{"compound": "NiZnSn2", "space_group": "P-3m1", "system": "(11-20) surface, 4.2 Å film", "method": "DFT-LDA", "density of states within about 0.2 eV of the Fermi energy [states/eV per atom]": 0.629}
{"compound": "TiSiGe(100)", "space_group": "C2/m, no. 12", "system": "20.6 Å thick film", "method": "DFT (r2SCAN)", "calculated energy band gap [eV]": 0.0}
{"compound": "SrSi6", "space_group": "Cmcm", "method": "PET-MAD-S 1.6 (machine-learned potential)", "formation energy from the elements [eV atom⁻¹]": -0.1}
{"compound": "AgCuS (silver copper sulfide)", "space_group": "Pnma, no. 62", "system": "(010) surface plane, 7.9 Å thick film", "method": "DFT (PBE)", "remark": "doubtful: it includes the strain energy of another functional's geometry", "γ_surf [J/m^2]": 0.2}